Calculations on AgSiF6 [P-1, triclinic] with WC yield a computed E_gap of 0.00 eV.
Calculations on Pb2Sn4S3Se3 [P2/m, monoclinic] (-0.8% (001) biaxial strain) with DFT (PBE) yield a strain-induced change in total energy of 0.882 meV atom⁻¹ and a ⟨σ∥⟩ (tension positive) of -0.648 GPa.
Calculations on Hf2Zr3O10 [C2/m, monoclinic] with r2SCAN meta-GGA yield a d_min(Zr–first shell) of 2.197 Å and a maximum first-shell bond length around zirconium of 2.206 Å.
With DFT-LDA, we obtain for ScSiGeNbO8 [I-4m2, tetragonal] an orientationally averaged effective hole mass (harmonic average) of 3.122 m0, an arithmetic mean of the Voigt and Reuss shear moduli of 98.70 GPa, a Hill Young's modulus EH of 259.1 GPa, a C11 of 398.2 GPa and a C12 of 96.92 GPa.